- indium gallium nitride In2GaN3 [P-3m1, No. 164], +0.75% [0001] uniaxial strain: DFT-LDA computed smallest direct gap 0.863 eV
- indium aluminum gallium nitride In2AlGa3N6 [P1, No. 1]: HSE computed smallest direct gap 2.267 eV, harmonic mean of the directional hole effective masses 0.406 m_0
- ThTeF2 [Pmmn]: WC computed smallest direct gap 1.220 eV
- Ag2ScF5 [Immm], at 3 GPa: N12 computed smallest direct gap 2.037 eV
- KNa2LaI6 [R3], +1.5% biaxial strain in the (0001) plane, other dimensions held: HSE computed smallest direct gap 4.638 eV
- Ti3Si4C7 [R3m, No. 160], -2% biaxial strain parallel to (10-10): optB86b-vdW computed smallest direct gap 1.025 eV
- Na2BiSbSe4 [P2/m, No. 10]: LMBJ computed smallest direct gap 1.626 eV
- Sn3O2I2 [C2/m, No. 12]: HSE computed smallest direct gap 1.566 eV
- ordered ZrS0.5Se1.5 [C2/m, No. 12]: DFT-LDA computed smallest direct gap 0.290 eV
- K6S2Se [I4/mmm]: HSE computed smallest direct gap 3.253 eV
- MgCd3S2Se2 [R3m, No. 160]: HSEsol computed smallest direct gap 1.207 eV, harmonic mean of the directional hole effective masses 0.502 m_0
- YCuSnSe2S [Cc, No. 9], (100)-plane biaxial strain: +2.4%, cell clamped out of plane: optB86b-vdW computed smallest direct gap 1.320 eV